DFT results

Calculations on an ordered alloy with Au on 1 of 16 Mo sites in Mo (space group Im-3m, cubic) (uncharged Mo15Au ordered cell, symmetry Pm-3m, pulled along [100] under uniaxial stress) with RPBE yield a true stress at 1% elongation of 2.66 GPa, a true stress at 2.5% elongation of 6.33 GPa, a true stress at 5% elongation of 11.6 GPa, a true stress at 7.5% elongation of 15.8 GPa, a true stress at 10% elongation of 18.2 GPa and a true stress at 11.2% elongation of 18.5 GPa.